GaIn3ScN5 (R3m) by r2SCAN => mean electron effective mass 0.13 m_e
CdLi2SiS2Te2 (Fmm2) by LDA (remark: doubtful) => mean electron effective mass 0.21 m_e
CdZn3SeTe2S (Pm) by PBEsol => mean electron effective mass 0.09 m_e
Ca2PbTe3 (P-3m1) by LDA => mean electron effective mass 0.43 m_e
BaO3 (Aea2) by PBEsol => mean electron effective mass 1.24 m_e
Al4SrS7 (C2/c) by PBEsol => mean electron effective mass 0.31 m_e
In2AgSbTe2 (I-4m2) by HSE06 => mean electron effective mass 0.05 m_e
GaRbBr3 (C2/m) by PBEsol => mean electron effective mass 0.67 m_e